Computed values

Compound & Symmetry & Case & Functional & Remark & Change in relaxed ideal work of fracture per Zn atom (energy at the new surface minus that in the bulk, negative if embrittling) [eV] & Relative change in relaxed cleavage energy compared with the pristine crystal [%] \\
\hline
copper & Fm-3m, cubic & brittle cleavage along a (111) sheet of Zn solutes occupying Cu lattice sites, Zn coverage 4.52 atoms nm⁻² or 1 per 4 primitive 1×1 cells, no net cell charge, cleavage through a 2.06 Å interlayer gap & PBEsol on rescaled r2SCAN geometries & the same calculation in r2SCAN missed its lab check & -0.28 & -6.1 \\
cobalt & P63/mmc, hexagonal & brittle cleavage along a (0001) sheet of Zn solutes occupying Co lattice sites, Zn coverage 4.78 atoms nm⁻² or 1 per 4 primitive 1×1 cells, no net cell charge, cleavage through a 1.98 Å interlayer gap & RPBE on rescaled PBEsol geometries & the same calculation in PBEsol missed its lab check & -0.78 & -15.0 \\